V$_2$Sn (space group I4/mmm) | DFT (PBEsol) (remark: without LO-TO splitting) | highest zone-center phonon frequency 276 cm-1
AuSn2In (space group I-4m2) | DFT (r2SCAN) (remark: without LO-TO splitting) | highest zone-center phonon frequency 119 cm-1
TiPtSSe3 (space group Pm), +1.5% biaxial strain in the (100) plane, other dimensions held | r2SCAN+D3(BJ) (remark: without LO-TO splitting) | highest zone-center phonon frequency 410 cm-1
LiCo$_2$GaSe$_4$ (space group I$\bar{4}$2m) | hybrid DFT (HSE06) (remark: without LO-TO splitting) | highest zone-center phonon frequency 351 cm-1
ZnHgTe$_2$ (space group P3m1) | DFT (r2SCAN) (remark: without LO-TO splitting) | highest zone-center phonon frequency 181 cm-1
Al$_8$Si (space group I4/mmm) | PET-MAD-S 1.6 (machine-learned potential) (remark: without LO-TO splitting) | highest zone-center phonon frequency 299 cm-1
Sn$_5$S$_3$Se$_2$ (space group R$\bar{3}$m) | PET-MAD-S 1.6 (machine-learned potential) (remark: without LO-TO splitting) | highest zone-center phonon frequency 222 cm-1
ottemannite (Sn$_2$S$_3$) (space group Pnma), uniaxial [010] strain of +1% | PET-MAD-S 1.6 (machine-learned potential) (remark: without LO-TO splitting) | highest zone-center phonon frequency 322 cm-1
HgCd$_4$SeTe$_4$ (space group R3m) | PET-OMAD-S+D3(BJ) (machine-learned potential) (remark: without LO-TO splitting) | highest zone-center phonon frequency 190 cm-1
CdTiSeO$_6$ (space group P312), same cell size and shape as CdTiTeO$_6$ | hybrid DFT (HSE06) (remark: without LO-TO splitting) | highest zone-center phonon frequency 684 cm-1
AgAlSnS4 (space group I-4), +1.6% biaxial strain in the (001) plane | DFT (r2SCAN) (remark: without LO-TO splitting) | highest zone-center phonon frequency 449 cm-1
Li2Ga2S3Se (space group C2) | DFT (r2SCAN) (remark: without LO-TO splitting) | highest zone-center phonon frequency 376 cm-1